First-principles data

With r2SCAN, we obtain for TiTaB4 (P6/mmm, No. 191) a net spin moment of 0.0 μB per atom.

Calculations on Y10Pb3Sn3 (P-62m, No. 189) with r2SCAN (remark: the magnetic order is undecided) yield a net spin moment of 0.1 μB per atom.

Calculations on YRh3P2 (C2/m, No. 12) with r2SCAN yield a net spin moment of 0.0 μB per atom.

With r2SCAN, we obtain for ZrMnPt6 (P4/mmm, No. 123) a net spin moment of 0.6 μB per atom.

Calculations on Pd6PtZn2 (P42/mnm) with r2SCAN (remark: the magnetic order is undecided) yield a net spin moment of 0.1 μB per atom.

Calculations on CsGaS3 (P21/c, No. 14) with r2SCAN yield a net spin moment of 0.0 μB per atom.

With r2SCAN+rVV10, we obtain for CaP3 (C2/m, No. 12) a net spin moment of 0.0 μB per atom.

With r2SCAN+rVV10, we obtain for scheelite-type HfSiO4 (I41/a) a net spin moment of 0.0 μB per atom.

Calculations on RbBa2Sb5 (Cmc21) with r2SCAN+rVV10 yield a net spin moment of 0.0 μB per atom.

With r2SCAN, we obtain for Zr3W(P2O7)4 (P1, No. 1) (remark: the magnetic order is undecided) a net spin moment of 0.1 μB per atom.

With r2SCAN+rVV10, we obtain for BaSr3Ti4O12 (Im-3m, No. 229) a net spin moment of 0.0 μB per atom.

Calculations on Hf2Mo2C3 (C2/m, No. 12) with r2SCAN yield a net spin moment of 0.0 μB per atom.